First-principles data

PET-MAD-S 1.6+D3(BJ) (machine-learned potential) gives Ga$_{4}$InBP$_{6}$ in P3m1, #156 a wavenumber of the lowest-lying optical phonon at the Brillouin zone centre (negative if imaginary) of 44.63 cm^-1.
rigid-ion Morse (force field) gives Ca$_{3}$Sr$_{3}$GeO$_{8}$ in C2/m, #12 (-1.5% (001) biaxial strain) a strain energy of 4.970 meV per atom and a mean in-plane stress (negative in compression) of -3.574 GPa.
MACE-MPA-0 (machine-learned potential) gives Sn$_{3}$InLu$_{2}$O$_{6}$ in C2/m, #12 (remark: without LO-TO splitting) a highest optical phonon frequency at Γ of 453 cm^-1.
DFT (PBEsol) predicts that Pd$_{2}$WV in Cmmm, #65 has a ΔH$_{f}$ of -0.08 eV atom⁻¹.
DFT (PBEsol) gives Cd$_{2}$SrRb$_{2}$O$_{4}$ in C2/m, #12 a ΔH$_{f}$ of -1.51 eV atom⁻¹.
DFT (PBEsol) predicts that Zn$_{2}$Hg$_{2}$Se$_{3}$Te in Cm, #8 (remark: without LO-TO splitting) has a highest optical phonon frequency at Γ of 211 cm^-1.
WC+SOC predicts that InNbTi$_{2}$ in Fm-3m, #225 has a DOS within ~0.2 eV of E$_{F}$ of 0.914 states/eV per atom and an avg. Fermi velocity v$_{F}$ of 3.435 10⁵ m/s.
r2SCAN+D3(BJ) predicts that GaInS$_{2}$Te in Cc, #9 has a ΔH$_{f}$ of -0.66 eV atom⁻¹.